{"formula": "CsK2O", "sg": "#2", "xc": "r2SCAN+rVV10", "closest K–O contact distance [Å]": 2.61, "closest Cs–O contact distance [Å]": 2.84}